Calculations on Li8CeO6 (R-3) with r2SCAN, averaged at 300 K yield a direction-averaged hole mass of 2.82 m0.
With r²SCAN, we obtain for ordered K0.5Na1.5SO4 (P-3) an εs of 6.1.
With HSE, we obtain for Ti2ScNaO6 (R3) a calculated band-gap energy of 4.97 eV.
With r²SCAN, we obtain for Nd2Ti3O9 (Pnma) an E_f of -3.50 eV/atom.
Calculations on BiPbNa (Cmmm) with r2SCAN+rVV10 yield a net spin moment of 0.00 μB per atom.
With HSE, we obtain for CuBaTeF (P4/nmm) a calculated band-gap energy of 1.90 eV. Measurements on it find a band gap of 2.3 eV (P4/nmm, 298 K, bulk).
With the static χ⁽²⁾, static, by perturbation theory, we obtain for CsKCO3 (P63/mmc) a largest static nonlinear optical coefficient d for parallel polarisations of 0.00 pm/V and a static Kurtz–Perry effective NLO coefficient dKP of 0.00 pm/V.
With r²SCAN, we obtain for CrLiSe2 (P-3m1) an E_f of -1.12 eV/atom.
With r2SCAN, from the optical spectrum, we obtain for Th3CSb (Cmcm) a plasma frequency of the Drude term of 2.83 eV.
Calculations on Sr2H6BBr (R3m) with HSE yield a calculated smallest direct band-gap energy Eg,dir of 5.05 eV.
With r²SCAN, we obtain for YZnAsO (R-3m) a net spin moment of 0.00 μB per atom.
With r2SCAN, for the best-conducting or the mean polarisation, we obtain for Ti3ScN4 (Pm-3m) (remark: above a zero of ε1 at 2.34 eV that is too damped to count) a lowest plasmon energy for the electric field along the most conductive direction or averaged over directions of 13.19 eV.
Calculations on ScAu3Cl6 (P312) with r2SCAN+rVV10 yield a V/N of 23.7 Å^3/atom.
With r2SCAN+rVV10, we obtain for Hf2BaSe4 (P2/m) an E_f of -1.67 eV/atom.
Calculations on PbP2O7 (P212121) with r2SCAN, of the electrons alone, at long wavelengths yield a refractive index of 1.805 and an optical birefringence of 0.037.
With HSE, we obtain for ordered SrSe0.5S0.5 (R-3m) a net spin moment of 0.00 μB per atom.